First-principles data

HSE06-D3(BJ)//r²SCAN+rVV10 run on amorphous HfO2 film surface with an areal OH density of 6.7/nm², reaction O-H* + ZrCp(NMe2)3 → O-Zr(C5H5)(NMe2)2* + HNMe2 (ZrCp(NMe2)3 = (cyclopentadienyl)tris(dimethylamido)zirconium) at a full inhibitor layer of (dimethylamino)trimethylsilane (bound by SiMe3(NMe2) + H* → SiC3H9* + C2H7N; 2.5 per nm²), 1.19 nm² cell (remark: not checked against measurements; a surface atom is drawn up, over an unknown barrier; one patch of a glass that a learned potential made; other bonds change too) finished: reaction energy from the separated reactants to the separated products = 0.12 eV
r²SCAN+rVV10 run on amorphous SiO2 film surface with an areal OH density of 4.1/nm², reaction [C7H5O2]* + MoO2Cl2 → Cl* + [C7H5O2]MoO2Cl at a full inhibitor layer of benzoic acid (bound by PhCOOH + OH* → C7H5O2* + H2O; 3.4 per nm²), less one molecule per cell,, 1.45 nm² cell (remark: not checked against measurements; a higher saddle may lie on the way; from a constrained structure, not a true saddle; one patch of a glass that a learned potential made; the slab has a lower form) finished: ETS relative to the separated reactants = 0.31 eV, activation energy from the adsorbed state = 1.26 eV
transition-state theory on r²SCAN+rVV10 run on clean TiN(100), bis(ethylcyclopentadienyl)ruthenium adsorbed on a full inhibitor layer of benzaldehyde (bound by benzaldehyde → benzaldehyde*; 2.2 per nm²), 1.78 nm² cell (remark: not checked against measurements; with estimated vibrations) finished: Arrhenius E_des for intact molecular desorption at 250 °C = 0.77 eV, log10 of the desorption prefactor of the molecularly adsorbed species in s⁻¹ at 250 °C = 18.2, common logarithm of k_des in s⁻¹ for the molecularly adsorbed species leaving intact at 150 °C = 9.1, common logarithm of k_des in s⁻¹ for the molecularly adsorbed species leaving intact at 250 °C = 10.9, common logarithm of k_des in s⁻¹ for the molecularly adsorbed species leaving intact at 350 °C = 12.0
transition-state theory on rev-vdW-DF2//r²SCAN+rVV10 run on clean W(110) surface, reaction [C6H5O3P]H* + MoCl5 → [C6H5O3P]MoCl4* + HCl at a full inhibitor layer of phenylphosphonic acid (bound by PhPO3H2 → PC6H6O3* + ½ H2; 2.0 per nm²), 1.48 nm² cell, gas at 10 Pa (remark: not checked against measurements; with estimated vibrations) finished: lg(k_rev/s⁻¹), T = 400 °C = 12.0, base-10 logarithm of the reactive sticking coefficient, 400 °C = 0.0
transition-state theory on r²SCAN+rVV10 run on clean Cu(111) surface, reaction Ru(EtCp)(dmpd) → Ru(dmpd)* + EtCp* (Ru(EtCp)(dmpd) = (2,4-dimethylpentadienyl)(ethylcyclopentadienyl)ruthenium) at a full inhibitor layer of butanethiol (bound by BuSH → C4H9S* + ½ H2; 6.1 per nm²), less one molecule per cell,, 1.48 nm² cell, gas at 10 Pa (remark: not checked against measurements; a surface atom is drawn up, over an unknown barrier; from a constrained structure, not a true saddle; its electronic state is in doubt; with estimated vibrations) finished: log10 of the prefactor of the reaction from the adsorbed state in s⁻¹ at 250 °C = 13.6, base-10 logarithm of the unimolecular rate constant from the adsorbed state in s⁻¹ at 250 °C = -31.2